Calculated properties

When O on As's site near the interface of Al2O3 on As-terminated In0.5Ga0.5As(001) (7.3 Å into the In0.5Ga0.5As from interface 1, the upper As-terminated (001) face of In0.5Ga0.5As against Al2O3, at a site bonded to 2 Ga + 2 In) is calculated with HISS (remark: one site in one model; shallow levels aren't counted), the preferred charge state in the p-type limit (Fermi level at the In₀.₅Ga₀.₅As VBM) is 1 e and the favored charge state under n-type-limit conditions, E_F = E_C of In₀.₅Ga₀.₅As is -1 e.